DFT-LDA gives a 3-layer stack of WSi2N4 in AbBcBbA BcCaCcB AbBcBbA stacking (sites lettered from the bottom, anions in capitals) (remark: not checked against measurements) an a (fixed at the monolayer value) of 2.885 angstrom, a potential step (top vacuum minus bottom vacuum) of 0.0 mV and an OOP 2D polarization (positive when pointing up) of 0.000 pC/m.